DD-RSH-CAM run on monoclinic InAl7N8 (No. 8), substitutional Zr impurity at the In site, ordered alloy finished: nearest-neighbour distance d_NN of Zr (neighbour: N), charge +1 = 2.01 Å, zirconium displacement from the lattice site in the +1 charge state = 0.05 Å
ωB97M-V/C-PCM//B3LYP-D4 run on HF-mediated Si–O cleavage in the SiF3-OAs(OH)2 model of arsenic-doped oxide in aqueous solution, associative pathway, 3 additional explicit waters, etchant concentration 1 mol/L (remark: this method missed its lab check) finished: Gibbs free energy of association of the separated reactants into the reactant complex at 25 °C = 25.6 kJ mol⁻¹, ΔG‡(TS1) vs. separated reactants (Si–F formation + H transfer, 25 °C) = 46.5 kJ mol⁻¹, relative free energy ΔG of the adduct IM1 at 25 °C (separated reactants taken as zero) = -0.8 kJ mol⁻¹, Gibbs free energy change ΔG on going from the separated reactants to the second TS (Si–O bond formation) at 25 °C = 28.0 kJ mol⁻¹, relative free energy at 25 °C of the adduct formed as the second intermediate, with the sum of the isolated reactants set to zero = 17.9 kJ mol⁻¹, ΔG(INT3, adduct) vs. separated reactants at 25 °C = -4.0 kJ mol⁻¹